First-principles data

Compound  Symmetry  System  Theory  Remark  Result  observed
CsPbAs(010)  R3m, rhombohedral  t$_{film}$ = 10.9 Å  DFT-r2SCAN  -  calculated E$_{g}$ (direct) 0.807 eV  -
FrLiZnPo2  I-4m2  S substituting for Po, 1 in 10  PET-MAD-S 1.6 (machine-learned potential)  -  substitution energy -0.94 eV  -
L21 TiPd$_{2}$Al  -  $\mathrm{Hf_{Ti}}$ center, 1-in-8 replacement  DFT-r2SCAN  -  a-axis length 6.233 Å; average distance from the impurity site to the 8 nearest atoms 2.756 Å; per-atom volume change ΔV/V$_{0}$ 1.110 %  -
Mg$_{6}$InSn  P4/mmm, tetragonal  $\mathrm{Pb_{In}}$ center, 1-in-8 replacement  DFT-r2SCAN  doubtful  density of states within about 0.4 eV of the Fermi energy 0.424 states/eV per atom  -
Fe$_{6}$BSi$_{2}$  P31m, trigonal  $\mathrm{Fe_{Si}}^{0}$ center, 27-atom host supercell  DFT-PBEsol  doubtful  density of states within about 0.4 eV of the Fermi energy 0.796 states/eV per atom; spin polarization P close to the Fermi level -24.45 %; M$_{tot}$ per cell 31.95 μB; maximum site-projected spin moment 2.299 μB  -
InCdBr$_{3}$(001)  Pnma, orthorhombic  t$_{film}$ = 15.1 Å  DFT-HSE06  -  calculated E$_{gap}$ 2.55 eV  -
CdHgZnS$_{3}$  P2$_{1}$, monoclinic  $\mathrm{Sn_{Hg}}$ center, 1-in-6 replacement  DFT-PBEsol  -  substitution energy 0.32 eV  -
YCo2Ni2Sn6  Fmm2  -  DFT-r2SCAN  -  calculated E$_{gap}$ 0.00 eV  -
PtCu$_{3}$(100)  I4/mmm, tetragonal  t$_{film}$ = 5.6 Å  DFT-HSE06  -  calculated E$_{gap}$ 0.00 eV  bulk PtCu3 (disordered fcc (A1), Fm-3m): band gap 0 eV (metallic, no gap)
TaW$_{4}$Mo$_{5}$(101)  P4/mmm, tetragonal  t$_{film}$ = 6.2 Å  DFT-HSE06  -  calculated E$_{gap}$ 0.00 eV  -
LaBiTe(100)  Pnma, orthorhombic  t$_{film}$ = 4.0 Å  DFT-HSE06  -  calculated E$_{gap}$ 0.00 eV  -
Rb2ScInCl6  R-3  neutral H interstitial, 30-atom cell  r²SCAN+D3(BJ)-ATM  doubtful: the result may have an error that comes from the set-up or the analysis  maximum site-projected spin moment 0.167 μB  -